Calculated properties

With LAK on r2SCAN geometries, we obtain for an In atom (neighbours O at 2.06, 2.07, 2.12, 2.20 and 2.21 Å; nearest metal Ga at 2.92 Å; 2.49 Å from the defect) at an O vacancy holding two H (charge +1; as two H on metals; the missing O was bonded to 2 In and 1 Ga; nearest metals Ga at 1.7 Å, In at 2.0 Å, In at 2.4 Å, Ga at 3.3 Å and Zn at 3.9 Å) in low-density a-InGaZnO4 model with ρ = 4.75 g·cm⁻³ (remark: a learned potential made the glass; the structure isn't a minimum in HSE06; this form is never the stable one in HSE06) a s-channel spin population in the atom's projector augmented-wave sphere of -0.005 electrons, a p-electron spin moment of the atom within its PAW sphere of -0.003 electrons and a spin-up minus spin-down d occupation in the atom's PAW sphere of 0.003 electrons.
With r²SCAN, we obtain for an O atom (neighbours Ga at 1.91 Å (which has 3 O), Zn at 2.02 Å (4 O), Zn at 2.03 Å (4 O), Zn at 2.05 Å (4 O); 3.2 Å from the defect) at an O vacancy (charge +1; the missing O was bonded to 2 Ga and 1 Zn; nearest metals Ga at 1.6 Å, Zn at 1.8 Å, Ga at 2.1 Å, Zn at 3.4 Å and Zn at 3.4 Å) in non-crystalline Ga-Zn oxide of metal composition Ga:Zn = 1:5 (remark: a learned potential made the glass; this form is never the stable one in HSE06) a s-channel spin population in the atom's projector augmented-wave sphere of 0.005 electrons and a p-electron spin moment of the atom within its PAW sphere of 0.058 electrons.
Calculations on an In atom (neighbours O at 2.13, 2.16, 2.22, 2.26 and 2.36 Å; nearest metal Zn at 3.09 Å; 2.0 Å from the defect) with the most spin in its sphere at an O vacancy (charge +1; the missing O was bonded to 1 In and 2 Zn; nearest metals In at 2.0 Å, Zn at 2.1 Å, Zn at 2.2 Å, In at 3.3 Å and Ga at 3.5 Å) in amorphous mixed oxide of indium, gallium and zinc in the atomic proportions 3:1:2 with HSE06 on r2SCAN geometries (remark: a learned potential made the glass; this form is never the stable one in HSE06) yield a s-channel spin population in the atom's projector augmented-wave sphere of 0.104 electrons, a p-electron spin moment of the atom within its PAW sphere of 0.063 electrons and a spin-up minus spin-down d occupation in the atom's PAW sphere of 0.008 electrons.
With LAK on r2SCAN geometries, we obtain for an In atom (neighbours O at 2.07, 2.09, 2.12 and 2.23 Å; nearest metal Ga at 2.87 Å; 1.93 Å from the defect) at an O vacancy (charge +1; the missing O was bonded to 1 In, 2 Ga and 1 Zn; nearest metals Ga at 1.8 Å, In at 1.9 Å, Ga at 2.1 Å, Zn at 2.5 Å and Zn at 3.5 Å) in amorphous mixed oxide of indium, gallium and zinc in the atomic proportions 1:2:1 (remark: a learned potential made the glass; this form is never the stable one in HSE06) a s-channel spin population in the atom's projector augmented-wave sphere of 0.039 electrons, a p-electron spin moment of the atom within its PAW sphere of 0.073 electrons and a spin-up minus spin-down d occupation in the atom's PAW sphere of 0.015 electrons.